Simulation summary

AgAlZr [P6̄m2], (112̄0) surface plane, 6.7 Å film by LDA => density of states within about 0.2 eV of the Fermi level 0.949 states/eV per atom
Ba₂Br₂CNP [Cm] by HSE06 => calculated band gap 3.7 eV
Ga₂S₂Te, I_Te in a sheet, 1 in 12 by PBEsol => density of states within about 0.4 eV of the Fermi level 0.247 states/eV per atom
As₃Ga₄In₃P₄ [R3m], neutral V_Ga (next to 4 As), 42-atom cell, from the pure elements by HSE06 (remark: doubtful: it includes the strain energy of another functional's geometry) => formation energy 2.9 eV
Y8InSn5 [I-4], neutral Y-on-Sn antisite (site 2 of 2), 28-atom cell, from the pure elements by SG4 (remark: doubtful: it includes the strain energy of another functional's geometry) => formation energy 3.3 eV
OPrSbZn [P4/nmm], (101) surface plane, 3.7 Å film by PBEsol => surface energy 0.6 J/m2
Nb₈Zr [C2/m] by PBEsol => density of states within about 0.4 eV of the Fermi level 1.396 states/eV per atom
SrScPO [Pmc21] by r2SCAN+D3(BJ) => calculated widest gap near the Fermi level 1.671 eV, calculated gap between filled and empty levels 1.671 eV
ordered Cd₀.₂₅Zn₀.₇₅S₀.₂₅Te₀.₇₅ [Pmm2], neutral V_Te (next to 2 Cd and 2 Zn), 32-atom cell by DD-RSH-CAM => calculated widest gap near the Fermi level 2.231 eV, calculated gap between filled and empty levels 2.231 eV
Ag₁₂Ba [C2/m], neutral Agᵢ, 26-atom cell by r²SCAN => largest shift of a host atom 1.613 Å
CPSb₂Ti₄ [P3̄m1], Ge_Sb, 1 in 8 by PBEsol => density of states within about 0.4 eV of the Fermi level 0.607 states/eV per atom
Ag₃Cd₂CuGe₂Se₄Te₄ [P1] by LDA (remark: doubtful: it includes the strain energy of another functional's geometry) => energy of mixing from Ag2CdGeSe2Te2 and Cu2CdGeSe2Te2 in the C2 structure 2.058 meV/atom
NbRu₅Ta₂Ti₂ [P4/mmm] by MACE-MPA-0 (machine-learned potential) => volume 16 Å³/atom
Ga₂S₂Se₃ [Cm] by PET-MAD-S 1.6 (machine-learned potential) => shear modulus (Hill average) 21.19 GPa, Young's modulus (Hill average) 48.44 GPa, highest zone-centre vibration of the computed cell 368.0 cm⁻¹, Poisson's ratio (Hill average) 0.143, longitudinal speed of sound in a polycrystal 3.420 km/s, transverse speed of sound in a polycrystal 2.208 km/s
Al₃Hf₂Rh [R3̄m] by r²SCAN => density of states within about 0.4 eV of the Fermi level 0.679 states/eV per atom
InSr₆Zn [C2/m], Y_Sr (12-fold site), 1 in 24 by BEEF-vdW (remark: doubtful: it includes the strain energy of another functional's geometry) => substitution energy 0.9 eV
Ag₃Sn [I4/mmm], (100) surface plane, 8.4 Å film by LDA (remark: doubtful: the k-mesh, or the interpolation on it, may be too coarse) => density of states within about 0.2 eV of the Fermi level 0.417 states/eV per atom
ordered K₀.₂₅Rb₀.₇₅Cl₂F [I4/mmm] by rSCAN (remark: doubtful: it includes the strain energy of another functional's geometry) => energy of mixing from RbCl2F and KCl2F in the P4/mmm structure 0.902 meV/atom
Cu₂GeTe₄Zn [I4̄] by PBEsol0 => calculated gap between filled and empty levels 1.279 eV
SrNiSi2 [R3m], (11-20) surface, 9.7 Å film by r²SCAN => work function 3.3 eV
γ-CMo, Pb_Mo, 1 in 18 by PBEsol => density of states within about 0.4 eV of the Fermi level 0.276 states/eV per atom
In₄Ni₃ [C2/m], (110) surface plane, 3.9 Å film by HSE06 => calculated band gap 0.0 eV
RhSc₆Te₂ [P31m], neutral Sc_Te, 27-atom cell by r2SCAN+SOC => density of states within about 0.4 eV of the Fermi level 0.925 states/eV per atom
CaNbO₆Sr₂ [P2₁/c], neutral V_O (site 2 of 3), 40-atom cell by r2SCAN+D3(BJ)-ATM => density of states within about 0.4 eV of the Fermi level 0.759 states/eV per atom
Nb₆TaTi [Amm2], Mn_Nb (site 2 of 4), 1 in 24 by HSE06 => density of states within about 0.4 eV of the Fermi level 1.018 states/eV per atom
RhPdNiAl [F-43m] by PBEsol => density of states within about 0.4 eV of the Fermi level 1.153 states/eV per atom, spin polarisation near the Fermi level -46.84 %, largest spin moment on one atom 0.620 μB
Fe₃RuTi₄ [P4/mmm], (110) surface plane, 10.4 Å film by r²SCAN => work function 4.6 eV
CrFI₃Tl₂ [Immm] by r²SCAN => lattice constant a 4.039 Å, lattice constant b 5.896 Å, lattice constant c 18.67 Å, density 6.428 g/cm³, mean distance to the nearest neighbour 2.836 Å, mean distance from I to its nearest neighbour 2.943 Å
Co₂O₇P₂ [C2/m] by r²SCAN => largest spin moment on one atom 2.682 μB
Sc2CoSi2 [P4/mbm], neutral Si vacancy, 30-atom cell, from the pure elements by HSE06 (remark: doubtful: it includes the strain energy of another functional's geometry) => formation energy 3.7 eV
AgCd2GaSe4 [I-42m], (100) surface, 15.0 Å film by HSE06 => mean distance to the nearest neighbour 2.483 Å, distance between the film's outermost nuclei 15.47 Å, shortest distance between two atoms 2.346 Å
CdS [R3m], (112̄0) surface plane, 4.1 Å film by N12-SX => ionization energy 6.6 eV; vs experiment: CdS (P63mc): ionisation energy = 7.21 eV